When Ge2NbO6Ti (R3) is calculated with DFT-HSE06 (remark: doubtful: a missing or small moment may come from starting with too little spin, or none), the computed energy gap is 0.00 eV.

When Al3Ru4W (I4/mmm) (-2.25% uniaxial strain along [100]) is calculated with rev-vdW-DF2, the density of states within about 0.2 eV of the Fermi energy is 0.322 states/eV per atom.

We ran r2SCAN+rVV10 on Sc2Zr2FeRuCo2 (I4mm) (+1.2% biaxial strain in the (001) plane) and found that its density of states within about 0.2 eV of the Fermi energy is 0.376 states/eV per atom, its strain energy is 4.811 meV/atom and its half-trace of the in-plane stress tensor (compression negative) is 4.016 GPa.

When AgMgSn2Sr (I-4m2) (-1.5% uniaxial strain along [001]) is calculated with DFT-HSE06 (remark: without LO-TO splitting), the highest phonon wavenumber at q = 0 (without LO–TO splitting) is 237 cm⁻¹.